Computed values

When the (11-20) surface of SnGe3S2Se2 in R3m (3.9 Å film) is calculated with HSE06 hybrid DFT, the VBM depth below vacuum is 5.30 eV.
We ran HSEsol on a (100)-oriented Rb₂SiH₅F surface in I4mm (11.4 Å thick film) and found that its VBM depth below vacuum is 4.92 eV.
When the (100) surface of MgHg4Se5 in I-4m2 (6.5 Å film) is calculated with N12-SX, the VBM depth below vacuum is 5.49 eV.
When a (001)-oriented slab of RbTiSe₂ (thickness: approx. 8 Å, indexing: ordered cell, substitution: S for outermost Se) is calculated with r2SCAN meta-GGA, the VBM depth below vacuum is 4.08 eV.
When a sheet of InGa5Te3Se3 in Cm (2 layers) is calculated with rVV10 (remark: doubtful), the VBM depth below vacuum is 5.21 eV.
When a (010)-oriented Ba₂ThCu₂Se₅ surface in C2/m (6.3 Å thick film) is calculated with DFT (PBEsol), the VBM depth below vacuum is 3.75 eV.
When a (112̄0)-oriented K₃LaBr₆ surface in R3̄ (16.5 Å thick film) is calculated with SOGGA, the VBM depth below vacuum is 6.13 eV.
When a (110)-oriented RaF₂ surface in Fm3̄m (4.5 Å thick film) is calculated with DFT (PBEsol), the VBM depth below vacuum is 6.62 eV.
When the (100) surface of BaSrMgAs2 in Cmc21 (4.5 Å film) is calculated with HLE16, the VBM depth below vacuum is 3.02 eV.
When a (100)-oriented Sr₂Fe₂OSe₂F₂ surface in I4/mmm (4.0 Å thick film) is calculated with HSEsol, the VBM depth below vacuum is 5.15 eV.
We ran r2SCAN+D3(BJ)-ATM on a (001)-oriented Cd₂SiO₄ surface in Fddd (8.9 Å thick film) and found that its VBM depth below vacuum is 6.91 eV.
We ran MGGAC on a (0001)-oriented La₂O₃ surface in R3̄c (5.1 Å thick film) and found that its VBM depth below vacuum is 3.62 eV.
When the (10-11) surface of YAgSSe in R-3m (11.2 Å film) is calculated with DFT-LDA, the VBM depth below vacuum is 5.39 eV.
When a (110)-oriented PaCl₄ surface in I4₁/amd (11.7 Å thick film) is calculated with HSE06 hybrid DFT, the VBM depth below vacuum is 6.84 eV.
When a (010)-oriented WVO₄ surface in Pbcn (5.5 Å thick film) is calculated with r2SCAN meta-GGA (remark: not the ground state), the VBM depth below vacuum is 5.21 eV.
We ran HSE06 hybrid DFT on a (110)-oriented K₂CuO₂ surface in I4/mmm (10.9 Å thick film) and found that its VBM depth below vacuum is 4.64 eV.